Formula & Symmetry & System & Functional & Result \\
\hline
cubic CdF3Rb & - & Ga on the Cd site, substitution level 1/7 & DFT-HSE06 & calculated widest DOS gap near the Fermi level E_F 4.906 eV; calculated ε(lowest unoccupied) − ε(highest occupied) 0.000 eV \\
GaInRh3S2 & R-3m & - & AM05 & volume 16 Å3/atom \\